First-principles data

Compound; Space group; Case; Functional; Remark; Result
Zn-Si co-doped wurtzite GaN with 12.5% Zn and 12.5% Si on the cation sites; -; no applied stress, one quasirandom Ga36Zn6Si6N48 supercell, lowest-energy route found for polarity inversion of 48 f.u., path unconstrained; DFT-r2SCAN; not checked against measurements; ΔEsw (switching barrier) 97.3 meV per formula unit
gaseous Si3H8⁺; -; doublet, cation of: trisilane; ωB97X-D3(BJ); -; "Si–H distance (center to ligand) 1.473 Å; Si-Si distance (center to ligand) 2.435 Å; H-Si-H angle (at the central atom) 115 degrees; smallest H-Si-Si angle (at the central atom) 112 degrees; largest H-Si-Si angle (at the central atom) 116 degrees; Si-Si-Si angle (at the central atom) 82 degrees"
a-HfO2; -; one He atom, transition-state structure in the ring of 4 Hf and 4 O forming one cell's limiting constriction, whose centre lies 1.89 Å from the nearest atom of the undistorted network, shortest contact 2.09 Å from guest He to host O; r2SCAN+rVV10; "a learned potential made the glass; the top is approximate, as no saddle converged"; "highest harmonic frequency of the guest (host atoms fixed) 700 cm^-1; 2nd highest harmonic normal-mode frequency of the gas species with the glass network fixed 620 cm^-1"
acetylacetone (enol) adsorbed on a free monolayer of MoS2, with one top S in 16 missing; -; coverage 0.72 × 10¹⁴ cm⁻², molecular state; r2SCAN+rVV10; -; minimum nonbonded C(ads)···S(surf) distance 3.38 Å
aluminium nitride (AlN); -; V_Al–B_Al, charge 0, spin 3/2, about C1 symmetry, nucleus: Al with 4 N at 1.86 to 1.91 Å, 5.28 Å from the atom with the most spin; r2SCAN on HSE06 geometries; the isotropic part lacks core polarization; "isotropic hyperfine parameter a for ²⁷Al -8.56 MHz; ²⁷Al dipolar hyperfine coupling b (A∥ = a_iso + 2b) 0.25 MHz"
amorphous indium-gallium oxide (3:1 In:Ga); -; O atom (bonded to 3 In and 1 Ga at 1.86 to 2.55 Å), pristine structure from quench run 1; LAK on r2SCAN geometries; "such values missed their lab check; a learned potential made the glass"; ¹⁷O quadrupolar coupling constant C_Q 3.24 MHz
gas-phase reaction SiF3(NiPr2) → SiF3(NHiPr) + propene; -; -; transition-state theory on r2SCAN-D4//PBE0-D3(BJ); not checked against measurements; "log10 of the high-pressure-limit rate constant in s⁻¹ at 200 °C -15.2; log10 of the high-pressure-limit rate constant in s⁻¹ at 300 °C -10.2; log10 of the high-pressure-limit rate constant in s⁻¹ at 400 °C -6.6"
the reaction CHNH2* → NH2* + CH* on Si-terminated TiSi(210) (axes b < c < a); -; -; rev-vdW-DF2; not checked against measurements; ΔE_rxn (species adsorbed separately) -0.12 eV
amorphous InGaZnO4; -; "Zn atom (bonded to 4 O; 2.86 Å from the defect) at interstitial H (charge -1; as a hydroxyl; nearest metals Zn at 2.4 Å, Ga at 2.5 Å, Ga at 2.7 Å, Zn at 2.9 Å and Zn at 2.9 Å)"; DFT-r2SCAN; "not checked against measurements; a learned potential made the glass; it may ionize in a larger cell; metals trap two of the electrons, and in HSE06 such forms are almost never as stable as charge +1; without the cell's charged background, about 0.2 eV higher per unit of positive charge; with the core hole its sign may differ"; "Zn 1s XPS binding energy shift (initial-state approximation) referenced to the mean of all Zn sites in the defect-free film 0.29 eV; initial-state Zn 1s core-level shift (CLS) from the same atom's binding energy in the pristine structure 0.19 eV"
Ru(chd)(CO)3 adsorbed on Ru(0001) precovered with 7.5 O per nm²; -; 1.59 nm² cell, chd: 1,3-cyclohexadiene; r2SCAN+rVV10//rev-vdW-DF2; the same calculation in rev-vdW-DF2 missed its lab check on clean surfaces; "binding energy to the surface (negative if bound) -3.08 eV; ΔΔE_ads vs. clean surface (positive = weaker binding) 1.31 eV"
one Ru atom on free-standing monolayer 1H-MoTe2 with one Te vacancy in the upper face; -; where it lands from above, in a periodic sheet of 62 atoms; r2SCAN+rVV10; -; "E_HOMO − E_vac (atom side) -5.00 eV; lowest unoccupied molecular orbital (LUMO) energy with respect to the vacuum on the atom's side of the sheet -4.40 eV"
bixbyite diindium trioxide; Ia-3, No. 206; Mn_In center, charge +1, spin 3/2, on the In site with 6 O at a mean 2.18 Å, about S6 symmetry, nucleus: O with 4 In at 2.12 to 2.24 Å, 4.06 Å from the atom with the most spin, mean of 6 alike; PBEsol on HSE06 geometries; -; "¹⁷O isotropic hyperfine coupling constant -1.38 MHz; anisotropic ¹⁷O hyperfine coupling constant b (A∥ = a + 2b) -0.38 MHz; e²qQ/h for ¹⁷O -1.37 MHz; N↑ − N↓ in the atom's Voronoi cell 0.010 electrons"
AlH(CH3)F adsorbed on the Al-terminated Al3Ta(110) surface; -; -; rev-vdW-DF2; this method missed its lab check; "binding energy to the surface (negative if bound) -2.02 eV; formation energy relative to Al(s), CH4(g), HF(g) and H2(g) -2.30 eV"
one Pd adatom on unsupported graphene with one missing C atom, under 4% biaxial tension; -; -; RPBE on r2SCAN+rVV10 geometries; "not checked against measurements; the saddle is unconfirmed; leaving the opening costs more"; penetration barrier through the sheet from the landing site 2.02 eV
C10H16N2O8(aq); -; "singlet, protonated at amine N ×2 and carboxyl O ×2; ligand, in any protonation state: ethylenediaminetetraacetate"; B3LYP-D4/C-PCM with 12 explicit outer waters; -; "avg. no. of H-bonds donated to outer H₂O 2; average number of HBs accepted from the outer solvating waters 7.3"
a-SiO2 with 4.1 surface OH sites per nm²; -; "band of the bend of CH bonded to two C and Hf (mixed with the C-C stretch of CH bonded to two C and Hf; the 4th highest in wavenumber of 6 such; 2 modes per cell) at the reacting site after the step O-H* + O-Hf(C5H5)(NMe2)2* → (O)2Hf(C5H5)(NMe2)* + HNMe2 (earlier: HfCp(NMe2)3 binds at O-H and loses NMe2 as HNMe2), 1.5 nm² per periodic cell"; r2SCAN+rVV10; "such values missed their lab check in r2SCAN+rVV10; one small patch, and a learned potential made the glass; the product may have lower forms"; "intensity-weighted mean harmonic frequency 1035 cm^-1; harmonic frequency with H replaced by D 787 cm^-1"
amorphous indium-zinc oxide (1:1 In:Zn); -; "O atom (bonded to 1 In and 2 Zn; 3.40 Å from the defect) at an O vacancy holding one H (charge +1; as H on metal; the missing O was bonded to 3 In and 1 Zn; nearest metals In at 2.0 Å, In at 2.3 Å, In at 2.5 Å, Zn at 2.6 Å and Zn at 2.6 Å)"; DFT-r2SCAN; "such values missed their lab check; a learned potential made the glass"; "¹⁷O quadrupolar coupling constant C_Q 3.26 MHz; quadrupolar asymmetry parameter ηQ 0.19"
freestanding ZrO2 membrane with (101) faces and 8 cation layers, derived from the polar oIII polymorph (Pca2_1); -; polar axis [001], (1×2) surface cell of 74 Å² with 1 × (F⁻ adsorbed on the P+ surface, F substituted for O on the P− surface); r2SCAN+rVV10; "not checked against measurements; the k-mesh can miss a band edge"; "bulk-referenced electron affinity (positive polarization face) 3.01 eV; χ (bulk CBM, P⁻ surface) 3.12 eV"
dissociation of adsorbed RhCl(PF3)2 into adsorbed Rh(PF3)2 and Cl on Rh(211); -; -; optB88-vdW//rev-vdW-DF2; "this method puts whole depositions too far uphill; a bond is so stretched that an adsorbate may be little more than its pieces"; ΔE_rxn (species adsorbed separately) -0.63 eV
freestanding Hf0.5Zr0.5O2 membrane with (010) faces and 6 cation layers, derived from the polar oIII polymorph (Pca2_1); -; -3% in-plane biaxial strain, no adsorbates, polar axis along [001], Hf and Zr on alternating planes; r2SCAN+rVV10; not checked against measurements; "longitudinal in-plane stress along the cell's 4.91 Å side in an equally strained bulk crystal (tension taken as positive) -12.35 GPa; tension-positive in-plane stress of the strain-matched bulk at right angles to the 4.91 Å cell edge -13.46 GPa; absolute value of the bulk shear stress τxy at the film's strain (x along the 4.91 Å lattice vector, z along the film normal) 0.09 GPa; diagonal component of the surface stress tensor along the 4.91 Å cell edge (tension positive) 4.06 N/m; surface stress σs perpendicular to the 4.91 Å cell vector (negative if compressive) 5.62 N/m; absolute shear surface stress along the 4.91 Å lattice vector 3.89 N/m"
hafnium(III) nitride (HfN); Fm-3m, No. 225; Au_i center; RPBE on r2SCAN geometries; "not checked against measurements; it pushes an atom of N off its site"; dissolution energy of Au, referenced to bulk Au 9.82 eV
beta-trisilicon tetranitride; -; P_N center, 3-coordinate N site, mean N–Si bond length 1.74 Å, spin-only moments 0 μB (charge 0) and 1 μB (charge -1); HISS; one charge is never the lowest (negative U); "ΔQ (0/-1) 2.31 amu^½ Å; largest shift in atomic position between the relaxed 0 and -1 charge states 0.26 Å"
hexafluoroacetylacetone (enol) adsorbed on TiN(111), with a full layer of NH in the places of the next N; -; coverage 1.08 × 10¹⁴ cm⁻², molecular state; r2SCAN+rVV10; "an idealized termination; a bond of the surface opens"; "shortest adsorbate–surface C–Ti distance 2.10 Å; shortest adsorbate–surface O–Ti distance 1.91 Å; min. d(H···F), H-bond with surface N-H as the donor 2.20 Å"
H3PO4-assisted hydrolysis of the Ge–Si bond in the SiGe cluster model GeH2(SiH3)-SiH3 in aqueous solution; -; adduct-free direct pathway, 1 M etchant, 3 added explicit waters; ωB97M-V/SMD//B3LYP-D4; "this method missed its lab check; the change with temperature is unreliable; ωB97M-V's barriers for Ge and SiGe are far above those from measured etch rates"; "maximum Gibbs energy rise from the reactants or any minimum to a later transition state at 80 °C 217.4 kJ mol⁻¹; per-bond log10 TST rate (rate in s⁻¹) for 1 M etchant at T = 80 °C -19.3; maximum Gibbs energy rise from the reactants or any minimum to a later transition state at 160 °C 232.3 kJ mol⁻¹; per-bond log10 TST rate (rate in s⁻¹) for 1 M etchant at T = 160 °C -15.1"
Si(001)-(2×1):Cl with a single C atom directly beneath the reaction site; -; "reaction GeH4(g) + Cl* → H* + GeH3Cl(g) (exchange with a surface group; the two bonds swap partners) at a surface Si atom, in-plane supercell area 2.36 nm²"; transition-state theory on rev-vdW-DF2//r2SCAN+rVV10; not checked against measurements; "log₁₀ of the rate of crossing the barrier from the gas, per free site, in s⁻¹, at p = 1 Torr and T = 400 °C -7.7; log₁₀ of the rate of crossing the barrier from the gas, per free site, in s⁻¹, at p = 1 Torr and T = 600 °C -5.3; log₁₀ of the rate of crossing the barrier from the gas, per free site, in s⁻¹, at p = 1 Torr and T = 800 °C -3.7; log₁₀ of the rate of crossing the barrier from the gas, per free site, in s⁻¹, at p = 1 Torr and T = 1000 °C -2.6"
cyclo[CH2CH2CH2CH2CH2CH2CHCH] adsorbed on Ir(111); -; -; r2SCAN+rVV10//rev-vdW-DF2; the same calculation in rev-vdW-DF2 missed its lab check on binding energies; "G_ads (harmonic), 10 Pa, 200 °C -0.64 eV; G_ads (harmonic), 10 Pa, 300 °C -0.36 eV; G_ads (harmonic), 10 Pa, 400 °C -0.08 eV"
clean α-Al2O3(0001) slab; -; "C atom (bonded to 3 H and C; one of 2 alike) of intact adsorbed AlMe2(OiPr), surface coverage 0.73 nm⁻²"; r2SCAN ΔSCF on r2SCAN+rVV10 geometries; "its lab check passed, but had no case like this; at best metastable, as a reacted form is lower"; C 1s binding energy (referenced to the vacuum level of the adsorbate-free surface, calibrated to one measured line) 290.03 eV
clean (110) facet of Mo; -; "reaction [C5H13O2Si]* + Mo(PhEt)2 → [C5H13O2Si]Mo(PhEt)* + PhEt (Mo(PhEt)2 = bis(ethylbenzene)molybdenum) at a full inhibitor layer of trimethoxy(propyl)silane (bound by Si(nPr)(OMe)3 → SiC5H13O2* + CH2O* + ½ H2; 2.0 per nm²), in-plane cell area 1.54 nm²"; r2SCAN+rVV10; "not checked against measurements; from a constrained structure, not a true saddle"; "transition-state level, with the zero of energy at the separated reactants 1.00 eV; Ea from the adsorbed state 1.85 eV"
gaseous MoEtCl; -; name: chloro(ethyl)molybdenum; binary-encounter-Bethe (BEB) theory on Hartree-Fock orbitals with an ωB97M-V threshold; "not checked against measurements; Hartree-Fock's electronic state may differ from DFT's"; "peak total electron-impact ionisation cross-section 14.1 Å²; electron energy at which the ionization cross section peaks 70 eV"
Nb3Bi; Pm-3n; r2SCAN structure; HSE06 + Boltzmann transport with a constant mean free path; not checked against measurements; "three-axis-averaged transverse orbital Δρ/ρ(0) at Bℓ = 100 T nm (ℓ the mean free path) 7.9 %; three-axis-averaged transverse orbital Δρ/ρ(0) at Bℓ = 1000 T nm (ℓ the mean free path) 140 %; longitudinal orbital magnetoresistance Δρ/ρ at Bℓ = 100 T nm, averaged over three axes 3.1 %; longitudinal orbital magnetoresistance Δρ/ρ at Bℓ = 1000 T nm, averaged over three axes 31 %"
aqueous-phase [VO(OH)2(H2O)2]; -; trigonal bipyramidal, doublet; ωB97M-V/SMD//B3LYP-D4 with no outer waters; -; "IAO partial charge of V 1.44 e; mean partial charge per coordinated hydroxide in the intrinsic atomic orbital basis -0.56 e; mean IAO partial charge on the H₂O ligands 0.18 e; IAO atomic charge of the oxido ligand -0.68 e; charge of the most positive hydrogen atom in the intrinsic atomic orbital basis 0.440 e; spin population on V 1.10"
reaction Ni(Me-amd)* → Ni* + Me-amd* on Ni(111); -; Me-amd: N,N'-dimethylacetamidinate; rev-vdW-DF2; -; "length of the breaking Ni-N bond in the transition state 3.47 Å; magnitude of the imaginary vibrational wavenumber at the saddle point, slab kept rigid 52 cm^-1; q_ads(TS), net Bader charge -0.38 e; zero-point energy contribution to the forward activation barrier -0.02 eV"